Task: estimate the DFT-r2SCAN result for BaScPd2Sb2 in P-3m1.
Answer: calculated band gap 0.00 eV

Q: What does vdW-DF3-opt2 give for ThSi2-type YSi2 (-0.5% (110) biaxial strain)?
A: The calculated band gap is 0.00 eV.
In experiments on unstrained YSi2 (phase not stated), the band gap is 0 eV (metallic, no gap).